DFT results

When a bilayer of α-In2Se3 (fourfold side down) sliding from AbBcA BcCaB to AbBcA CaAbC stacking (sites lettered from the bottom, anions in capitals) is calculated with DFT (LDA) (remark: not checked against measurements; rough, as the gap is nearly or fully closed; a layer's own planes slip at some shifts, so it may keep its form only by symmetry; a change to the β form may be easier than sliding), the sliding barrier (out of AbBcA BcCaB stacking) is 30.96 meV per unit cell, the sliding barrier per area (out of AbBcA BcCaB stacking) is 2.255 meV/Å² and the sliding barrier (out of AbBcA CaAbC stacking) is 17.38 meV per unit cell.
When 2L-PtS₂ (antiparallel, AbC AcB → AbC BaC sliding) (under a vertical pressure of 8 GPa, sites lettered from the bottom, anions in capitals) is calculated with optB86b-vdW (remark: not checked against measurements; sensitive to the choice of valence shells), the energy barrier for interlayer sliding is 82.00 meV per unit cell, the interlayer slip barrier per unit interface area is 7.539 meV/Å² and the peak interlayer shear stress τ_max is 1822 MPa.